formula	space group	functional	electron occupation of the 4p subshell per selenium atom	centre of gravity of the occupied Se 4p states with respect to the Fermi energy [eV]
CuMnCr4Se8	F-43m	r2SCAN meta-GGA	4.7	-3.06